An O atom (bonded to 3 Ga; 3.52 Å from the defect) at interstitial H (charge -1; as a hydroxyl; nearest metals Ga at 2.4 Å, Zn at 2.5 Å, Zn at 2.5 Å, Ga at 2.8 Å and Ga at 3.0 Å) in amorphous Ga-Zn oxide (Ga:Zn = 1:1) was studied in LAK on r2SCAN geometries (remark: such values missed their lab check; a learned potential made the glass; metals trap two of the electrons), where its ¹⁷O QCC (C_Q) equals 5.67 MHz.

Within HSE06 on r2SCAN geometries, an O atom (bonded to 3 Zn; 2.98 Å from the defect) at an O vacancy with one H 2.9 Å away (charge -1; as H on metal; the missing O was bonded to 4 Zn; the metals nearest to the vacant site are Zn at 1.1 Å, Zn at 1.6 Å, Zn at 2.2 Å, Zn at 3.2 Å and Zn at 3.3 Å) in amorphous In-Ga-Zn-O (In:Ga:Zn = 1:1:4) (remark: such values missed their lab check; a learned potential made the glass; metals trap two of the electrons, and in HSE06 such forms are almost never as stable as charge +1; includes a lasting rearrangement of the glass) is found to have a ¹⁷O QCC (C_Q) of 4.57 MHz.